Computed values

* LuHf2TaO8 [Cmc2_1, no. 36]: DFT-r2SCAN energy relative to competing phases 38 meV per atom
* CrVAsBr2 [P-3m1, no. 164]: r²SCAN+rVV10 E_f -0.86 eV atom⁻¹
* TmNiO3 [P21/c]: r²SCAN+U (remark: 4f moments left out) maximum local moment m_max 1.48 Bohr magnetons, saturation magnetisation μ_0M_s 0.23 T, E(lowest non-FM order) − E(FM) 26 meV per magnetic atom
* MnNi2N [Pbcm, no. 57]: r²SCAN+rVV10 volume 10.0 A^3/atom
* NaB3CN2 [Pm, no. 6], treated as non-magnetic: DFT-r2SCAN calculated energy band gap 1.66 eV
* Ra2BaTeS2 [P-3m1, no. 164]: r²SCAN+rVV10 net spin moment 0.00 μB/atom
* potassium hydrogen sulfate [P2_1/c, no. 14]: G₀W₀@r²SCAN, before the exciton calculated E_g (G0W0, no excitonic correction) 9.75 eV
* HfFeP [P-62m, no. 189]: DFT-r2SCAN volume 14.0 A^3/atom
* Cs2TaSbO6 [Imma, no. 74]: DFT-r2SCAN ρ 6.93 g cm⁻³, energy relative to competing phases 94 meV per atom, cohesive energy 5.08 eV atom⁻¹
* Th2CBiN [Cmme, no. 67]: DFT-r2SCAN volume 23.9 A^3/atom
* CsMnCl4 [R-3]: PBE+U calculated energy band gap 0.98 eV
* lithium metaplumbate [C2/m, no. 12]: DFT-r2SCAN volume 10.8 A^3/atom
* KLaCrOsO6 [F-43m, no. 216]: DFT-r2SCAN maximum local moment m_max 2.17 Bohr magnetons, saturation magnetisation μ_0M_s 0.00 T
* Mg2ScAlTe5 [P3m1, no. 156]: DFT-r2SCAN E_f -0.96 eV atom⁻¹
* NbIBr3 [C2, no. 5]: r²SCAN+rVV10 net spin moment 0.00 μB/atom
* VMn2 [I4/mmm]: DFT-r2SCAN ρ 6.36 g cm⁻³, energy relative to competing phases -12 meV per atom, cohesive energy 3.87 eV atom⁻¹, electronic density of states at the Fermi level N(E_F) 0.47 per eV per atom
* Bi4NiCoO8 [Pba2, no. 32]: r²SCAN+U maximum local moment m_max 2.61 Bohr magnetons, saturation magnetisation μ_0M_s 0.00 T, E(lowest non-FM order) − E(FM) -6 meV per magnetic atom
* WIF2 [Cmcm, no. 63]: r²SCAN+U+rVV10 E_f -1.60 eV atom⁻¹
* MgZnBe2Se4 [I-4, no. 82]: DFT-r2SCAN r2SCAN electronic dielectric constant 5.47
* Na5Mg3Mn2Se10 [C2/m, no. 12]: DFT-r2SCAN net spin moment 0.28 μB/atom
* Sr2GaOsO6 [R-3m, no. 166]: r²SCAN+rVV10 E_f -2.32 eV atom⁻¹
* Mn4CoSb4 [P-6m2]: DFT-r2SCAN volume 19.8 A^3/atom
* LiMgP [P4/nmm, no. 129]: DFT-HSE06 net spin moment 0.00 μB/atom
* MnFe2CoRh2 [P-3m1, no. 164]: DFT-r2SCAN E_f -0.29 eV atom⁻¹